First-principles data

When Sr2TiO4:La,Al (RP structure, 2 La_Sr and 2 Al_Ti per 4 f.u.) (lowest arrangement found, stress-free, space group Pmma, the ideal Ruddlesden-Popper cell's axes a ≤ b) is calculated with PBEsol (remark: not checked against measurements), the unit-cell edge length a is 3.795 angstrom, the unit-cell edge length b is 3.795 angstrom, the unit cell parameter c is 12.568 angstrom, the volume per f.u. is 90.51 Å³, the average bond angle at the anions bridging octahedra is 172.9 ° and the largest absolute difference between a cell angle and 90° is 0.1 °. When an O atom (bonded to 2 Ga and 2 Zn at 1.87 to 2.20 Å) in amorphous InGaZnO4 of low density (5.53 g/cm³) (defect-free, quenched sample 2) is calculated with HSE06 on r2SCAN geometries (remark: such values missed their lab check; a learned potential made the glass; the sign means little, as η is near 1), the nuclear quadrupole coupling constant C_Q of ¹⁷O is -2.94 MHz. We ran RPBE//rev-vdW-DF2 on the elementary step PFO* + * → PF* + O* on Ir(111) (remark: not checked against measurements) and found that its energy of reaction with all species adsorbed separately is 0.45 eV. We ran LC-ωPBE-D3(BJ)/SMD//B3LYP-D4 on the aqueous cleavage of the Si-Si bond of Si(OSiH3)3-SiH3 (a cluster model of silicon under its native oxide) by HF (with 3 extra explicit water molecules and 1 M etchant, via an associative route) (remark: this method missed its lab check) and found that its ΔG(separated reactants → product complex) at 25 °C is -79.6 kJ mol⁻¹. We ran PBE0-D3(BJ)//ωB97X-D3(BJ) on the gas-phase ion-pair formation e⁻ + NEt → CH3CHN⁺ (rearranged) + H⁻ + e⁻ (parent molecule: ethylnitrene) (remark: not checked against measurements) and found that its minimum energy thermochemically required for the reaction at 0 K is 7.29 eV. We ran PBEsol + transition-state theory with r2SCAN vibrations on a v_Si center in calcium monosilicide in Cmcm, orthorhombic (remark: the same calculation in r2SCAN missed its lab check on diffusion in compounds; a lower path may exist) and found that its log10 D_d ∥ a (defect diffusivity in cm²/s, T = 300 °C) is -30.2. We ran rev-vdW-DF2//r2SCAN+rVV10 on the reaction N-H* + Zr(NMe2)4 → N-Zr(NMe2)3* + HNMe2 (first ligand exchange) on Si(100)-(2×1):NH2,H (1 NH2 + 1 H per dimer, all NH2 on one side of the row) (A_cell = 1.18 nm²) (remark: not checked against measurements) and found that its adsorption energy E_ads of the reactant (negative = exothermic) is -0.93 eV, its reaction energy from separated reactants to separated products is -0.53 eV, its net energy change from isolated reactants to isolated products at the most favorable site examined is -0.73 eV, its reaction energy ΔE from non-interacting reactants to adsorbed products, desorption not included is -1.14 eV and its energy cost of releasing the product molecule from the surface into the gas phase is 0.61 eV. When MoO2Cl2 adsorbed on a full inhibitor layer of N,N-dimethylaniline (bound by PhNMe2 → C8H10N* + ½ H2; 2.0 per nm²), less one molecule per cell, on bare Mo(110) surface (in-plane cell area 1.54 nm²) is calculated with transition-state theory on r2SCAN+rVV10 (remark: not checked against measurements; with estimated vibrations), the Arrhenius activation energy of molecular desorption at 400 °C is 4.62 eV, the log10 of the desorption prefactor of the molecularly adsorbed species in s⁻¹ at 400 °C is 18.2, the log10(k_des/s⁻¹) for molecular desorption at 250 °C is -26.4, the log10(k_des/s⁻¹) for molecular desorption at 400 °C is -16.4 and the log10(k_des/s⁻¹) for molecular desorption at 550 °C is -10.1. When a C atom (in C3H9Si; bonded to 3 H and Si; one of 3 alike) of the adsorbed product of the step N-H* + SiMe3(NMe2) → N-SiMe3* + HNMe2 on aminated m-HfO2(001) surface with bridging NH2 and bridging OH coverages of 3.8 and 3.8 nm⁻², respectively (at a coverage of 0.95/nm²) is calculated with HSE06 ΔSCF on r2SCAN+rVV10 geometries (remark: not checked against measurements; the surface is metastable, as it has a lower form; the product may have lower forms), the ΔBE(C 1s) vs. C bonded to 3 H and 1 Si in Me3SiNMe2(g) is -1.19 eV. We ran ωB97X-D3(BJ) on gaseous SnF2Cl2 (name: dichlorodifluorotin) and found that its E_ZPE is 0.180 eV, its lowest harmonic frequency is 102 cm^-1 and its highest ν_harm is 672 cm^-1. When copper replacing tungsten at the pure edge (1/2)⟨111⟩ dislocation in tungsten in Im-3m, cubic (1/2⟨111⟩(110) slip system, dislocation line along ⟨112⟩, one defect every 7.7 Å along the dislocation) is calculated with PBEsol, the distance between Cu and its closest neighboring atom in the bulk is 2.73 angstrom and the net charge on the copper atom from Löwdin population analysis, in the bulk is 0.65 e. We ran ωB97M-V//ωB97X-D3(BJ) on dissociative electron attachment to gas-phase HfCl4(C2H4) producing HfCl4⁻ and C2H4 (remark: not checked against measurements) and found that its minimum energy thermochemically required for the reaction at 0 K is -0.97 eV. We ran HSE06 ΔSCF on r2SCAN+rVV10 geometries on a Cl atom (in Cl3H2HfO3Ti; bonded to Ti; accepting an H bond from O; one of 3 alike) of the adsorbed product of the step Hf-O-H* + TiCl4 → Hf-O-TiCl3* + HCl (earlier: HfCl4 binds at O-H and loses Cl as HCl, then H2O replaces the grafted group's Cl with OH, releasing HCl (three times)) on α-cristobalite SiO2(101) with 4.9 Q³ silanols/nm² (at a coverage of 0.61/nm²) (remark: not checked against measurements; the product may have lower forms) and found that its E_B(Cl 2p3/2) − E_B(Cl 2p3/2, Cl bonded to Ti in TiCl4 gas) is -1.55 eV. When an In atom (bonded to 5 O at 2.05 to 2.27 Å) in In2O3 in the amorphous state (quenched, defect-free, sample ID 3) is calculated with r2SCAN with semicore states (remark: such values missed their lab check, which had only other elements; a learned potential made the glass), the nuclear quadrupole interaction constant C_Q(¹¹⁵In) is -253 MHz. When Ru(acac)2(CO)2 adsorbed on Ru(0001) (acac: acetylacetonate) is calculated with rev-vdW-DF2, the r_max(C–O), adsorbate-internal bonds is 1.36 angstrom, the intramolecular C–H bond length of the adsorbed species is 1.19 angstrom and the r_max(Ru–C), adsorbate-internal bonds is 2.14 angstrom. When the initial uptake of bis(cyclopentadienyl)dihydridomolybdenum with no inhibitor on Mo(110) (bare) vs. AlN(0001) (top Al atoms: 75% NH2, 25% NH3) (under 10 Pa of precursor) is calculated with transition-state theory on r2SCAN+rVV10 (no better than guessing on published processes) (remark: this method missed its lab check on sticking probabilities; first steps on ideal surfaces, not a film's selectivity; this approach missed its lab check on selectivity; uptake on Mo(110) may be too high), the log10 uptake rate on Mo(110) minus log10 uptake rate on AlN at 150 °C is 35.4, the log10 uptake rate on Mo(110) minus log10 uptake rate on AlN at 250 °C is 29.5 and the log10 uptake rate on Mo(110) minus log10 uptake rate on AlN at 350 °C is 25.4. We ran binary-encounter-Bethe (BEB) theory on Hartree-Fock orbitals with an ωB97M-V threshold on gaseous W(CF3)F5 (name: pentafluoro(trifluoromethyl)tungsten) (remark: not checked against measurements; its ionization threshold is unsure; Hartree-Fock's electronic state may differ from DFT's) and found that its total electron impact ionisation cross-section at 200 eV is 11.1 Å², its total electron impact ionisation cross-section at 500 eV is 7.58 Å² and its total electron impact ionisation cross-section at 1000 eV is 4.90 Å². When Hf0.5Zr0.5O2 in the antipolar Pbca structure with a cation-site Ti doping level of 6.25% (polar-phase (111) in-plane lattice, ε_∥ = +3%, this phase in its lowest-energy epitaxial orientation, single quasirandom Hf15Zr15Ti2O64 supercell) is calculated with r2SCAN+rVV10 (remark: not checked against measurements), the ΔE relative to the polar Pca2_1 film is 19.6 meV per formula unit. When the reaction VOCl2(g) + e⁻ → VOCl⁺(g) + Cl(g) + 2e⁻ is calculated with ωB97M-V//ωB97X-D3(BJ) (remark: not checked against measurements), the minimum energy thermochemically required for the reaction at 0 K is 12.81 eV. When the first intermediate in the aqueous cleavage of the Si-O bond of Si(OSiH3)2(CH3)-OSiH3 (a cluster model of a low-k organosilicate) by HF with H3PO4 (3 further explicit waters, etchant at 1 mol/L, its parts already together, associative path; at this point: adduct) is calculated with ωB97M-V/SMD//B3LYP-D4, the bond order (Wiberg) of the Si–O linkage to the departing fragment is 0.51, the partial charge on the central Si from IAO population analysis is 1.78 e, the leaving-oxygen IAO charge is -0.99 e and the Si-F WBO (newly formed bond) is 0.39. We ran HISS on Ca on Al's site in wurtzite AlN in P63mc (net spin 1 μB at charge 0 and 0 μB at charge -1) and found that its ΔQ in the one-dimensional configuration coordinate diagram (0/-1) is 1.47 amu^½ Å and its peak atomic displacement for the 0/-1 charge-state pair is 0.14 angstrom. When BBB adsorbed on Al-terminated RuAl(100) is calculated with rev-vdW-DF2 (remark: this method missed its lab check), the formation energy relative to BH3(g) and H2(g) is -1.17 eV. When a Ga atom (neighbours O at 1.79, 1.86 and 1.86 Å; nearest metal Zn at 2.55 Å; 1.63 Å from the defect) with the most spin in its sphere at an O vacancy (charge +1; the missing O was bonded to 1 Ga and 2 Zn; nearest metals Ga at 1.6 Å, Zn at 1.7 Å, Zn at 2.6 Å, Ga at 3.0 Å and Zn at 3.7 Å) in amorphous indium gallium zinc oxide with an atomic ratio of In:Ga:Zn = 1:3:6 is calculated with r2SCAN (remark: a learned potential made the glass; this form is never the stable one in HSE06), the integrated s spin density within the atom's PAW sphere is 0.049 electrons, the n_p↑ − n_p↓ within the atomic PAW sphere is 0.094 electrons and the d spin density integrated over the atom's PAW sphere is 0.016 electrons. When the gas-phase reaction CoCl2 + HI → CoClI + HCl is calculated with ωB97X-D3(BJ), the Co–Cl interatomic distance for the bond that reacts in the first reactant is 2.09 angstrom, the Co-Cl Mayer BO (reacting bond, reactant 1) is 1.13, the Hirshfeld charge of Co in the first reactant is 0.44 e, the internuclear distance of the reacting H–I bond in the second reactant is 1.61 angstrom and the Mayer bond order of the reacting H-I bond in the second reactant is 0.99. We ran ωB97M-V//PBE0-D3(BJ) on the gas-phase reaction Nb(OEt)5 + H2O → Nb(OH)(OEt)4 + EtOH (remark: not checked against measurements) and found that its reaction enthalpy change, ΔH_rxn (298 K) is 9.9 kJ mol⁻¹, its ΔG (298 K, 1 bar) is 2 kJ mol⁻¹, its ΔG (500 K, 1 bar) is -6 kJ mol⁻¹ and its ΔG (700 K, 1 bar) is -14 kJ mol⁻¹. When a Co_N center in AlTiN2 in I41/amd, tetragonal (alloy with an ordered atomic arrangement) is calculated with optB86b-vdW on r2SCAN geometries (remark: not checked against measurements), the dissolution energy of Co with bulk Co and N2 as reference states is 7.10 eV. We ran CCSD(T)//ωB97X-D3(BJ) on the electron-impact fragmentation of RuO(OH)2 gas into the positive ion RuO(OH)⁺ and the negative ion OH⁻ (remark: not checked against measurements; some of this molecule's thresholds have a large triples correction; a ground state's spin is unsure) and found that its minimum energy thermochemically required for the reaction at 0 K is 9.90 eV. We ran ωB97M(2)//PBE0-D3(BJ) on the gas-phase reaction GeCl4(NMe3) → GeCl4 + NMe3 (remark: not checked against measurements) and found that its bond dissociation energy at 298 K (as an enthalpy) is 23.3 kJ mol⁻¹. We ran rev-vdW-DF2//r2SCAN+rVV10 on the etch step (*N)2(*NH)SiF + CH3F(g) → (*N)2SiF2 + *NH(CH3) (CH3F breaking the Si-N back bond (to *NH)) on (0001) surface of β-Si3N4 terminated by F (6.0 nm⁻²) and NH (6.0 nm⁻²) (A_cell = 1.50 nm²) (remark: not checked against measurements) and found that its adsorption energy E_ads before reaction (negative = exothermic) is -0.34 eV and its product energy minus the sum of the isolated reactant energies is 2.00 eV. We ran HSE06 ΔSCF on an O atom (bonded to 2 Si at 1.62 Å with an angle of 148°; 2.4 Å from the defect's centre; 5.5 Å into the amorphous SiO2 from the interface) at an O vacancy (charge 0; 4.5 Å into the amorphous SiO2 from the interface) in a stack of SiO2/Si0.75Ge0.25(001) strained to Si (remark: atoms' shifts narrowly missed their lab check; one small model of the interface; the alloy is an ordered stand-in) and found that its O 1s CLS vs. the same atom with the defect absent is -0.11 eV. We ran PBE0-D3(BJ) on the gas-phase reaction BH3(OMe2) → BH3 + Me2O and found that its interatomic distance from boron to the oxygen atom of the leaving ligand in the reactant is 1.630 angstrom, its total Wiberg-Mayer bond order to the dissociating ligand is 0.60, its relaxed force constant of the dissociating bond is 141 N/m, its q_Bader(leaving ligand) in the reactant is 0.04 e and its ΔE_elec for dissociation into unrelaxed fragments is 148 kJ mol⁻¹. When the sublimation Al2(OtBu)6(s) → Al2(OtBu)6(g) (molecular crystal, space group P-1, 1 formula unit per primitive cell, hypothetical packing copied from the In analogue, an ordered model of a disordered crystal) is calculated with rev-vdW-DF2 (remark: this method missed its lab check on differences between like compounds; this functional's sublimation energies depend on the pseudopotentials), the electronic energy change on sublimation (no vibrational terms) is 139.4 kJ mol⁻¹, the heat of sublimation at 298 K is 136.3 kJ mol⁻¹, the crystal dissociation energy into unrelaxed monomers is 144.5 kJ mol⁻¹ and the negative of the intramolecular strain energy in the crystal is -5.1 kJ mol⁻¹.